aluminum nitride, substitutional Cr on the Al site (CrAl), 1 × 10^20 defects per cm^3, each with charge +1 and 2 unpaired electrons, no scattering by free carriers, mean over crystal directions; PBEsol (partly with r²SCAN force constants) + T-matrix and Boltzmann transport (remark: the same calculation in r2SCAN missed its lab check on dopants that give free carriers; the defect's scattering is probably a little low; leaves out scattering by the defect's spin or reorientation); phononic thermal conductivity k_ph at 200 K: 301 W/m-K; phononic thermal conductivity k_ph at 400 K: 140 W/m-K; phononic thermal conductivity k_ph at 600 K: 93.1 W/m-K